{"formula": "a-InGaZnO4", "case": "reaction In-O + H2O → In-OH + H-O of one molecule with one In-O bond, for one 2.19 Å In–O linkage taken as typical, its attacked In having 6 bonds to O and its outgoing O bridging 4 In at 108°, 112° and 139° to the linkage", "xc": "r2SCAN+rVV10", "remark": "barely checked against measurements; a learned potential made the glass; probably about 0.2 eV too low, to judge by coupled cluster on molecules; the search is unsure in glasses with a metal; the attacked bond doesn't fully break", "E_TS (vs. free gas + empty glass) [eV]": 1.12}
{"formula": "Zr3As2", "sg": "Pnma", "case": "r2SCAN structure, axes b < c < a", "xc": "r2SCAN + Boltzmann transport with a constant mean free path", "remark": "not checked against measurements", "three-axis average of the transverse orbital MR at a field-mean free path product of 100 T nm [%]": 5.3, "three-axis average of the transverse orbital MR at a field-mean free path product of 1000 T nm [%]": 110, "longitudinal orbital MR (three-axis average, field × mean free path = 100 T nm) [%]": 2.4, "longitudinal orbital MR (three-axis average, field × mean free path = 1000 T nm) [%]": 30}
{"formula": "amorphous In-Ga oxide (In:Ga = 3:1)", "case": "In atom (bonded to 5 O; 3.79 Å from the defect) at interstitial H (charge -1; as a hydroxyl; nearest metals Ga at 2.5 Å, In at 2.6 Å, In at 2.9 Å, Ga at 3.0 Å and In at 3.1 Å)", "xc": "r2SCAN", "remark": "such values missed their lab check, which had only other elements; a learned potential made the glass; metals trap two of the electrons, and in HSE06 such forms are almost never as stable as charge +1", "C_Q (e²qQ/h) of ¹¹⁵In [MHz]": 135, "electric field gradient asymmetry parameter": 0.26}
{"formula": "β-carborundum", "case": "Si-site Sc (Sc_Si), q = -1", "xc": "HSE06 (partly with r2SCAN force constants) + T-matrix", "remark": "not checked against measurements; the defect's scattering is probably a little low; a weak resonance can come from the cell's size; from a small supercell, whose images affect the defect strongly", "resonance frequency for phonon scattering [THz]": 5.9}
{"formula": "elementary step AlBrI3* + * → AlBrI2* + I* on Al3Ti(110) with Al termination", "xc": "rev-vdW-DF2", "remark": "this method puts whole depositions too far uphill", "reaction energy with each species adsorbed separately [eV]": -1.01}
{"formula": "the gas-phase dissociation Pd(allyl)H → Pd(allyl) + H", "xc": "CCSD(T)//ωB97X-D3(BJ)", "remark": "not checked against measurements", "bond cleavage energy at 0 K [eV]": 2.88}
{"formula": "Mo(PF2)2(PF3)3(a) → Mo(PF2)2(PF3)2(a) + PF3(a) on the molybdenum (110) surface", "xc": "r2SCAN+rVV10//rev-vdW-DF2", "remark": "this method puts whole depositions too far uphill; a bond is so stretched that an adsorbate may be little more than its pieces", "reaction energy with each species adsorbed separately [eV]": -0.47}
{"formula": "gas-phase reaction Hf(CH3O)3Cp + cyclo[OSiH2OSiH2OSiH2] → Hf(OSiH2OSiH2OSiH2(cyclo[CHCHCHCHCH]))(CH3O)3", "case": "second reactant: a molecular model of a siloxane ring of three Si; surface modeled: silica", "xc": "transition-state theory with Eckart tunneling on PBE0-D3(BJ)//ωB97X-D3(BJ)", "remark": "not checked against measurements", "log10 of the bimolecular rate constant in cm³/(molecule·s) at 100 °C (high-pressure limit)": -33.6, "log10 of the bimolecular rate constant in cm³/(molecule·s) at 200 °C (high-pressure limit)": -29.9, "log10 of the bimolecular rate constant in cm³/(molecule·s) at 300 °C (high-pressure limit)": -27.5, "log10 of the bimolecular rate constant in cm³/(molecule·s) at 400 °C (high-pressure limit)": -25.7}
{"formula": "an extra Al atom in amorphous Y2Si2O7", "case": "charge +1, mean over cells", "xc": "r2SCAN", "remark": "a learned potential made the glass", "Bader charge of Al in the initial state of the migration [e]": 2.58, "total spin moment at the initial state (IS) of the hop [μ_B]": 0, "nearest-neighbour distance of Al in the initial state of migration [Å]": 1.77, "network deformation energy of the glass in the initial configuration of the diffusion hop [eV]": 9.38}
{"formula": "titanium monoaluminide (TiAl)", "sg": "P4/mmm", "case": "C trapped at a vacancy of Ti, C coordinated by 2 Al and 3 Ti", "xc": "PBEsol on rescaled r2SCAN geometries", "remark": "not checked against measurements; run without spin, though r2SCAN would give the crystal moments; a site further from the vacancy may bind it more", "interstitial C–vacancy binding energy without zero-point correction (positive = attractive) [eV]": -0.48, "trapping energy of interstitial carbon at the vacancy (positive if trapping is favourable, including r2SCAN zero-point energy) [eV]": -0.47}
{"formula": "non-crystalline In-Ga oxide of metal composition In:Ga = 1:1", "case": "H atom (neighbours Ga at 1.55 Å (which has 3 O), In at 1.92 Å (4 O); nearest O at 2.26 and 2.44 Å) at interstitial H (charge -1; as H on metal; nearest metals Ga at 1.5 Å, In at 1.9 Å, In at 3.1 Å, Ga at 3.2 Å and Ga at 3.2 Å)", "xc": "HSE06 on r2SCAN geometries", "remark": "such values missed their lab check, which had only other elements; a learned potential made the glass; usually not the lowest form at this charge", "nuclear quadrupole coupling constant C_Q of ²H [MHz]": 0.106, "electric field gradient asymmetry parameter": 0.13}
{"formula": "Ta", "sg": "Im-3m", "case": "step along [001] on the (110) surface, unreconstructed, one layer high, from the vicinal (310) surface with terraces 4.6 Å wide", "xc": "PBEsol", "remark": "such dipoles came out smaller than the few measured ones", "step-induced dipole moment μ per edge repeat (μ > 0 lowers the work function) [D]": 0.420}
{"formula": "the gas-phase protolysis SiHCl3 + HI → SiCl3I + H2", "xc": "PBE0-D3(BJ)//ωB97X-D3(BJ)", "remark": "the same calculation in ωB97M-V missed its lab check on activation energies", "activation enthalpy at 298 K relative to the separated reactants on the singlet surface [kJ/mol]": 161.9}
{"formula": "the aqueous cleavage of the Hf-O bond of Hf(OH)3-OZr(OH)3 (a cluster model of doped or mixed HfO2) by HF2⁻", "case": "3 further explicit waters, etchant at 1 mol/L, a path on which the metal first binds the new group", "xc": "ωB97M-V/C-PCM//B3LYP-D4", "remark": "this method missed its lab check; includes the metal's uptake of water; the metal may hold too few waters; forms with a further bridge, which can be much lower, were left out", "ΔG(separated reactants → reactant complex) at 25 °C [kJ/mol]": -100.6, "Gibbs free energy change at 25 °C from the separated reactants to transition state 1 (Hf-F bond-forming step) [kJ/mol]": -91.5, "Gibbs free energy at 25 °C of intermediate Int1 (after the metal binds a new ligand other than water, before bond cleavage) referenced to the infinitely separated reactants [kJ/mol]": -142.7, "ΔG(separated reactants → TS2) for Hf–F bond formation with transfer of H at 25 °C [kJ/mol]": -105.6, "ΔG of the second intermediate vs. separated reactants (bond intact, new ligand other than H2O on the metal, 25 °C) [kJ/mol]": -187.6, "Gibbs free energy of TS3 (2 H transfers) relative to the separated reactants at 25 °C [kJ/mol]": -150.9}
{"formula": "IrSi", "sg": "Pnma", "case": "slip by [010] on (101), between atomic planes 1.69 Å apart, axes b < a < c", "xc": "r2SCAN", "remark": "not checked against measurements", "γ_us (normal relaxation only) [mJ/m²]": 1486, "normalized displacement at the GSFE curve maximum, with atoms relaxed only normal to the fault plane": 0.5, "ideal shear strength (atoms relaxed only normal to the slip plane) [GPa]": 15.05}
{"formula": "non-crystalline In-Zn oxide of metal composition In:Zn = 1:5", "case": "In atom (bonded to 5 O at 2.08 to 2.25 Å), pristine structure from quench run 1", "xc": "LAK on r2SCAN geometries", "remark": "such values missed their lab check, which had only other elements; a learned potential made the glass", "C_Q (e²qQ/h) of ¹¹⁵In [MHz]": -164}
{"formula": "fragmentation of adsorbed CCHCHCC into CHCHC and C2 adspecies on Al-terminated RuAl(100)", "xc": "r2SCAN+rVV10//rev-vdW-DF2", "remark": "the same calculation in rev-vdW-DF2 missed its lab check", "reaction barrier measured from the adsorbed reactant [eV]": 1.00}
{"formula": "a-Si3N4 slab terminated by NH2 (4.3 nm⁻²) and NH (4.3 nm⁻²)", "case": "reaction N-H* + Ru(tmm)(CO)3 → N-Ru(CO)3(tmm·H)* (Ru(tmm)(CO)3 = tricarbonyl(trimethylenemethane)ruthenium), 1.16 nm² supercell", "xc": "HSE06-D3(BJ)//r2SCAN+rVV10", "remark": "r2SCAN+rVV10 missed its lab check on barriers; its edge-sharing tetrahedra may be unusually reactive; one patch of a glass that a learned potential made; the reference surface relaxed to a lower form; the saddle may be that of another motion; the slab has a lower form", "ΔE_TS (vs. separated reactants) [eV]": 0.35}
{"formula": "formation of Ti(CH2)* and an adsorbed hydrogen atom from Ti(CH3)* on silicon-terminated C49-type TiSi2(021) (Miller indices for a < c < b)", "xc": "r2SCAN+rVV10//rev-vdW-DF2", "remark": "this method puts whole depositions too far uphill", "reaction energy with each species adsorbed separately [eV]": 0.05}
{"formula": "InCl3 adsorbed on fluorinated α-Al2O3(0001), with 15.3 bridging F per nm²", "case": "coverage 0.73 per nm², intact", "xc": "r2SCAN+rVV10", "closest-contact distance between adsorbate In and surface F atoms not bonded to each other [Å]": 3.11, "largest change in d(In–Cl) from the free to the adsorbed molecule [Å]": 0.008}
{"formula": "hafnium(IV) silicate (HfSiO4)", "sg": "I41/amd", "case": "Hf-site Nb (Nb_Hf)", "xc": "DD-RSH-CAM", "remark": "less sure for a partly filled d or f shell; this method missed its lab check", "(1+/0) defect level above the top of the valence band [eV]": 4.56, "(1+/0) defect level below the bottom of the conduction band [eV]": 4.31, "(0/1-) defect level above the top of the valence band [eV]": 6.34, "(0/1-) defect level below the bottom of the conduction band [eV]": 2.52}
{"formula": "HfO2/nitrided SiO2 on Si(001)", "case": "mean line of the regular O atoms inside the amorphous HfO2 in a stack", "xc": "PBEsol ΔSCF on HSE06 geometries", "remark": "one small model of the interface; includes this model's interface dipole", "ΔE_B(O 1s) relative to the average inside the amorphous SiO2 on the upper channel face [eV]": -1.13}
{"formula": "gas-phase reaction WOBr3 → WBr3 + O", "xc": "a collision-limit estimate on PBE0-D3(BJ) with Lindemann falloff", "remark": "not checked against measurements", "log10 of the upper-bound first-order rate constant (s⁻¹) at 300 °C under 100 Pa of N2": -43.0}
{"formula": "the reaction CH4* → CH3* + H* on N-terminated ε-TaN(10-11)", "xc": "harmonic transition-state theory on r2SCAN+rVV10//rev-vdW-DF2", "remark": "the same calculation in rev-vdW-DF2 missed its lab check on barriers", "log10 of the forward rate coefficient in s⁻¹ at 200 °C": 10.2, "log10 of the forward rate coefficient in s⁻¹ at 300 °C": 10.5, "log10 of the forward rate coefficient in s⁻¹ at 400 °C": 10.8, "log10 of the site-normalized backward rate constant in s⁻¹ at unit coverages, 300 °C": 2.5, "log₁₀ of the surface reaction probability per collision from the gas phase at 300 °C": -0.1}